Computed values

Mn on the Sn site in hexagonal SnNbS2 (#194) (substituted fraction x = 1/8) was studied in r2SCAN, where its unit cell dimension a equals 3.330 Å, its c-axis length equals 17.25 Å, its mean dopant-site bond length (CN = 2) equals 2.609 Å and its per-atom volume change ΔV/V_0 equals -1.957 %.
YSc4N5 (C2/m) was studied in PBE, where its unit cell dimension a equals 10.78 Å, its b lattice parameter equals 3.250 Å, its c-axis length equals 7.974 Å, its ρ_calc equals 4.626 g/cm^3, its average nearest-neighbor distance equals 2.236 Å and its β angle of the conventional unit cell equals 119.5 deg.
B on the Ge site (site 2 of 2) in orthorhombic ordered Ge0.5Si0.5O2 (#47) (substituted fraction x = 1/6) was studied in PBEsol, where its unit cell dimension a equals 2.747 Å, its b lattice parameter equals 6.147 Å, its c-axis length equals 6.111 Å, its mean dopant-site bond length (CN = 6) equals 1.958 Å and its per-atom volume change ΔV/V_0 equals -0.510 %.
Within PBEsol, Ni (Fm-3m) is found to have a unit cell dimension a of 3.463 Å, a ρ_calc of 9.386 g/cm^3, an average nearest-neighbor distance of 2.449 Å and a minimum distance between any two atoms of 2.449 Å. Measurements on it find a = 3.52 Å (cubic, 300 K) and a density of 8.9 g/cm³ (cubic, 293 K).